{"compound": "monoclinic InGaZnO4 (IGZO)", "space_group": "P2/m, No. 10", "system": "Mg_Zn–W_In center, Ga and Zn ordered in rows, charge +2, spin 1/2, on the In site with 6 O at a mean 2.19 Å, about C1 symmetry, nucleus: W with 6 O at 1.92 to 2.04 Å, part of the defect and with the most spin", "method": "PBEsol on HSE06 geometries", "remark": "transition-metal guests' couplings missed their lab check; sensitive to the k-mesh; the orbital term is left out, and may be large; the isotropic part lacks core polarization", "anisotropic ¹⁸³W hyperfine coupling constant b (A∥ = a + 2b) [MHz]": -28.8}
{"compound": "an O vacancy in amorphous In-Y oxide (In:Y = 5:1)", "system": "mean over 5 sites with 3 In around the O site, Fermi level at the conduction band minimum, against ½O2", "method": "DFT-HSE06", "remark": "a learned potential made the glass; not checked against measurements; some of its traps are shallow in r2SCAN, and may ionise in a larger cell; at some sites another trap is over 1 eV lower", "E^f (q = 0) [eV]": 3.93}
{"compound": "ScAl", "space_group": "Pm-3m", "system": "In migration by the vacancy mechanism, starting from In on Sc's site and a vacancy of Sc, whose lowest pair has In moved to Al's site", "method": "optB86b-vdW on r2SCAN geometries", "remark": "not checked against measurements; the host rearranges differently round the pair and the lone vacancy", "vacancy–solute binding energy, positive for attraction [eV]": 0.25}
{"compound": "diamond cubic silicon", "space_group": "Fd-3m, No. 227", "system": "Sn_Si–Cr_i center, charge +1, spin 5/2, about C2v symmetry, nucleus: Si with 4 Si at 2.32 to 2.36 Å, 4.83 Å from the atom with the most spin, mean of 2 alike", "method": "PBEsol on HSE06 geometries", "N↑ − N↓ in the atom's Voronoi cell [electrons]": 0.025}
{"compound": "a-In–Ga–Zn–O with cation ratio In:Ga:Zn = 2:1:1", "system": "hydroxyl's H at an O vacancy holding two H (charge +2)", "method": "LAK on r2SCAN geometries", "remark": "such values missed their lab check, which had only other elements; a learned potential made the glass; some sites include a lasting rearrangement of the glass", "mean magnitude of the ²H quadrupolar coupling constant C_Q over 8 sites [MHz]": 0.238, "smallest absolute ²H quadrupole coupling constant C_Q among 8 sites [MHz]": 0.174, "maximum magnitude of the ²H quadrupolar coupling constant C_Q over 8 sites [MHz]": 0.291, "²H C_Q magnitude std. dev. (1σ, 8 sites) [MHz]": 0.043}
{"compound": "Ir(CH2CHCH2)3* → Ir(CH2CHCH2)2(CH2CCH2)* + H* on Ir(111) precovered with 1.9 CH2CHCH2/nm²", "system": "1.61 nm² surface supercell", "method": "r2SCAN+rVV10//rev-vdW-DF2", "remark": "the same calculation in rev-vdW-DF2 missed its lab check on clean surfaces' barriers; it binds differently on the clean surface", "ΔΔE_TS (covered − clean, each vs. gas phase) [eV]": 0.28}
{"compound": "reaction Ru(Me-amd)2(CO)2* → Ru(CH3NC(CH3)NCH2)(Me-amd)(CO)2* + H* on Ru(0001) precovered with 23.9 B per nm²", "system": "1.59 nm² cell, Me-amd: N,N'-dimethylacetamidinate", "method": "optB88-vdW//rev-vdW-DF2", "remark": "the same calculation in rev-vdW-DF2 missed its lab check on clean surfaces' barriers; the surface itself rearranges; the saddle has no imaginary mode on a rigid slab; the search may have missed a lower arrangement of the layer", "ETS − EIS, with the adsorbed reactant as initial state [eV]": 0.89}
{"compound": "bare AlN(10-10)", "system": "ordered monolayer of the alcohol C18H38O (R-OH → RO* + H*, R = octadecyl, H* on a surface anion), 2.59 molecules per nm², 2 per cell", "method": "optB88-vdW on rev-vdW-DF2 geometries", "remark": "not checked against measurements", "energy of reaction per attached molecule starting from the unfunctionalised substrate and the gas (negative if downhill) [eV]": -5.23}